At the MACE-MPA-0 (machine-learned potential) level, Pt2CuIn (space group P4/mmm, no. 123) shows an isotropic shear modulus μ (Hill approximation) of 59.01 GPa, a Young's modulus (Voigt–Reuss–Hill average) of 157.8 GPa, an elastic stiffness coefficient c11 of 231.4 GPa, an elastic stiffness coefficient c12 of 130.3 GPa, an elastic stiffness coefficient c13 of 135.6 GPa and an elastic stiffness coefficient c33 of 196.2 GPa. At the PBEsol level, TiRuTe (space group F-43m, no. 216) (cell parameters taken from TiFeTe) shows an isotropic shear modulus μ (Hill approximation) of 71.52 GPa, a Young's modulus (Voigt–Reuss–Hill average) of 197.7 GPa, an elastic stiffness coefficient c11 of 375.2 GPa, an elastic stiffness coefficient c12 of 230.7 GPa and an elastic stiffness coefficient c44 of 71.05 GPa. According to PET-OMat-S (machine-learned potential), Mg2GeSiN4 (space group Pc) has an isotropic shear modulus μ (Hill approximation) of 94.82 GPa and a Young's modulus (Voigt–Reuss–Hill average) of 236.7 GPa. At the SevenNet-l3i5 (machine-learned potential) level, HgZn4Te5 (space group I-4m2) shows an isotropic shear modulus μ (Hill approximation) of 17.47 GPa, a Young's modulus (Voigt–Reuss–Hill average) of 46.13 GPa, an elastic stiffness coefficient c11 of 71.47 GPa, an elastic stiffness coefficient c12 of 20.06 GPa, an elastic stiffness coefficient c13 of 36.28 GPa and an elastic stiffness coefficient c33 of 56.45 GPa.